Simulation summary

- As2Te2Se [P2_1/c], temperature: 600, bands: hse06, carriers: electrons, doping: 19: r2SCAN's bands fitted to HSE06's (with spin-orbit coupling) Eg used (HSE06+SOC) 0.96 eV
- Mg3As2Te2Se4 [R-3m], temperature: 600, bands: hse06, carriers: electrons, doping: 19: r2SCAN's bands fitted to HSE06's (with spin-orbit coupling) Eg used (HSE06+SOC) 1.28 eV
- Lu2Al3C3N [P6_3/mmc], temperature: 900, bands: hse06, carriers: electrons, doping: 19: r2SCAN's bands fitted to HSE06's (with spin-orbit coupling) Eg used (HSE06+SOC) 0.68 eV
- Ag2CdGeTe4 [I-4], temperature: 900, bands: hse06, carriers: holes, doping: 19: r2SCAN's bands fitted to HSE06's (with spin-orbit coupling) Eg used (HSE06+SOC) 0.58 eV
- CuSbTe2 [C2/m]: r2SCAN's bands fitted to HSE06's (with spin-orbit coupling) Eg used (HSE06+SOC) 0.43 eV
- K2Hg3NiO6 [R-3], temperature: 600, bands: hse06, carriers: electrons, doping: 19: r2SCAN's bands fitted to HSE06's (with spin-orbit coupling) Eg used (HSE06+SOC) 2.75 eV
- ZnSb2 [P41212], temperature: 600, bands: hse06, carriers: electrons, doping: 19: r2SCAN's bands fitted to HSE06's (with spin-orbit coupling) Eg used (HSE06+SOC) 1.23 eV
- Na2InAlSn4 [P2_1], temperature: 900, bands: hse06, carriers: electrons, doping: 19: r2SCAN's bands fitted to HSE06's (with spin-orbit coupling) Eg used (HSE06+SOC) 0.53 eV
- Ba4Bi2Te [I-42d], temperature: 600, bands: hse06, carriers: electrons, doping: 19: r2SCAN's bands fitted to HSE06's (with spin-orbit coupling) Eg used (HSE06+SOC) 0.95 eV
- Tl2InGaTe4 [I-42m], temperature: 600, bands: hse06, carriers: electrons, doping: 19: r2SCAN's bands fitted to HSE06's (with spin-orbit coupling) Eg used (HSE06+SOC) 0.79 eV
- SiC2 [R-3m], temperature: 900, bands: hse06, carriers: holes, doping: 19: r2SCAN's bands fitted to HSE06's (with spin-orbit coupling) Eg used (HSE06+SOC) 1.58 eV
- Hf2IrCuSn2 [I-42d], temperature: 600, bands: hse06, carriers: electrons, doping: 19: r2SCAN's bands fitted to HSE06's (with spin-orbit coupling) Eg used (HSE06+SOC) 0.27 eV
- InGaTe2 [Pm]: r2SCAN's bands fitted to HSE06's (with spin-orbit coupling) Eg used (HSE06+SOC) 0.56 eV
- HgCd3Sb3As2P3 [P2_1], temperature: 600, bands: hse06, carriers: electrons, doping: 19: r2SCAN's bands fitted to HSE06's (with spin-orbit coupling) Eg used (HSE06+SOC) 1.10 eV
- Cd2Te3O8 [C2]: r2SCAN's bands fitted to HSE06's (with spin-orbit coupling) Eg used (HSE06+SOC) 4.53 eV
- Ag2ZnGeTe4 [I-4], temperature: 900, bands: hse06, carriers: holes, doping: 19: r2SCAN's bands fitted to HSE06's (with spin-orbit coupling) Eg used (HSE06+SOC) 0.72 eV
- BeTe [P6_3mc]: r2SCAN's bands fitted to HSE06's (with spin-orbit coupling) Eg used (HSE06+SOC) 2.58 eV
- B8 MgTe: r2SCAN's bands fitted to HSE06's (with spin-orbit coupling) Eg used (HSE06+SOC) 1.24 eV
- AgCuSc2Te4 [P3m1], temperature: 900, bands: hse06, carriers: electrons, doping: 19: r2SCAN's bands fitted to HSE06's (with spin-orbit coupling) Eg used (HSE06+SOC) 0.66 eV
- Pb3O4 [P4_2/mbc]: r2SCAN's bands fitted to HSE06's (with spin-orbit coupling) Eg used (HSE06+SOC) 2.03 eV
- CuAu2NbTe4 [P-42m], temperature: 600, bands: hse06, carriers: electrons, doping: 19: r2SCAN's bands fitted to HSE06's (with spin-orbit coupling) Eg used (HSE06+SOC) 1.25 eV
- AuIn5Te8 [P-42m], temperature: 600, bands: hse06, carriers: holes, doping: 19: r2SCAN's bands fitted to HSE06's (with spin-orbit coupling) Eg used (HSE06+SOC) 0.73 eV
- Cu2CdGeSe2S2 [C2]: r2SCAN's bands fitted to HSE06's (with spin-orbit coupling) Eg used (HSE06+SOC) 1.18 eV
- Mg3MoO6 [R3]: r2SCAN's bands fitted to HSE06's (with spin-orbit coupling) Eg used (HSE06+SOC) 3.83 eV